Y5Se4 [I4/m], wavelength: 633, thickness: 10 by PBEsol, from the optical spectrum => plasma energy of the free electrons 3.33 eV
MgB2O4 [Pbcn] by HSE06 => electronic permittivity 2.56, lowest optical vibration at Γ 87 cm⁻¹, highest vibration at Γ, with the longitudinal shift 1607 cm⁻¹
cubic Mg-Au-In compound Mg₂AuIn [F4̄3m] by r2SCAN => net moment 0.00 μB per atom
tetragonal Ag1 Ba1 P1 S4 [I4̄] by r2SCAN => density 3.80 g/cm³, energy above competing phases 9 meV/atom, cohesive energy 3.89 eV/atom
monoclinic F1 O5 Ti2 Y1 [P2₁/m] by HSE06 => calculated band gap 4.87 eV
rhombohedral magnesium hydride (MgH₂) [R3] by r2SCAN => electronic permittivity 3.39, lowest optical vibration at Γ 200 cm⁻¹, highest vibration at Γ, with the longitudinal shift 1503 cm⁻¹, mean frequency of the polar vibrations 671 cm⁻¹
triclinic Na2 O9 Te4 [P1̄] by r2SCAN => net moment 0.00 μB per atom
SrMgAsH [P3m1] by DD-r2SCANH with spin-orbit coupling => calculated band gap 2.77 eV
tetragonal silver zinc indium telluride (AgZn₂InTe₄) [I4̄2m] by r2SCAN => electronic permittivity 8.71
NbS2Cl2 [C2/m] by r2SCAN+rVV10 => Debye mean of the sound speeds 2.27 km/s, highest sound speed in any direction 5.87 km/s, lowest sound speed in any direction 1.41 km/s, acoustic impedance of a polycrystal 13.9 MRayl, least lattice thermal conductivity at 300 K by Cahill's model 0.58 W/(m K)
AgZn2InS4 [Pmn21] by G₀W₀@r2SCAN => least direct gap by G0W0 from r2SCAN 2.45 eV, excess of the least direct gap over the band gap by G0W0 from r2SCAN 0.00 eV
elpasolite Cs₂NaBiCl₆ by DD-r2SCANH with spin-orbit coupling => excess of the least direct gap over the band gap by DD-r2SCANH 0.35 eV
hexagonal lanthanum fluoride (LaF₃) [P6₃/mmc] by PBEsol => calculated band gap 6.03 eV [measured: LaF3 (P-3c1): band gap = 9.7 eV]
Mg4Cd2In2Te [I4/mmm] by r2SCAN => share of sunlight that a flat surface absorbs 17 %, plasmonic quality −ε1/ε2 at 800 nm 1.42, reflectance at 800 nm 86 %, transmittance of daylight through a film 10 nm thick 20 %
Sc2HfZr4Ir3 [P4/mbm] by r2SCAN => energy of formation -0.68 eV per atom
tetragonal thallium iron oxide (TlFeO₂) [I4̄2d] by r2SCAN+rVV10 => density-of-states mass of the electrons 2.97 mₑ, electron mass in the lightest direction 0.65 mₑ, electron mass in the heaviest direction 3.22 mₑ, electrons' distance to the next band at their edge 0.46 eV, density-of-states mass of the holes 5.43 mₑ, hole mass in the lightest direction 1.36 mₑ
monoclinic Ag1 Ba3 F1 O4 [C2/m] by r2SCAN+rVV10 => density 5.92 g/cm³, energy above competing phases 217 meV/atom, cohesive energy 4.71 eV/atom
monoclinic lanthanum bismuth copper sulfide (LaBiCu₂S₄) [Pm] by r2SCAN (remark: without LO-TO splitting) => top optical phonon 319 cm⁻¹
monoclinic Br1 Se1 Sr1 [P2₁/c], gap: HSE06, wavelength: 589, thickness: 500 by r2SCAN => calculated Kane energy of the transition across the least direct gap 5.10 eV
Ba2Rh5B4 [Fmmm] by r2SCAN => net moment 0.00 μB per atom
HgGeTe5 [I-4] by r2SCAN+rVV10 => density 6.63 g/cm³, energy above competing phases 28 meV/atom, cohesive energy 2.52 eV/atom
K2Sb [R-3m], temperature: 300 by Boltzmann equation in PET-MAD, on a structure that the potential relaxed and DFT didn't => share of the lattice thermal conductivity that is tunnelling between modes at 300 K by the Boltzmann equation in a learned potential 19 %, share of the heat-carrying phonons' scattering that is by four-phonon collisions at 300 K by the Boltzmann equation in a learned potential 18 %, free path beyond which half of the heat is carried at 300 K by the Boltzmann equation in a learned potential 6.0 nm
orthorhombic potassium phosphide (K₂P₃) [Fmmm] by r2SCAN => density-of-states mass of the electrons 0.812 mₑ, electron mass in the lightest direction 0.32 mₑ, electron mass in the heaviest direction 1.43 mₑ, electrons' distance to the next band at their edge 0.41 eV, density-of-states mass of the holes 0.906 mₑ, hole mass in the lightest direction 0.521 mₑ
hexagonal strontium beryllium gallium silicide (Sr₂BeGa₂Si) [P6̄m2], pair: Ga Si by a learned potential, in random cells that it relaxed and DFT didn't => ordering energy by a learned potential, in cells that it relaxed and DFT didn't 56 meV per atom